With MACE-MPA-0 (machine-learned potential), we obtain for In<sub>6</sub>N<sub>2</sub>P<sub>3</sub>As [No. 156] a compression modulus of 69 GPa.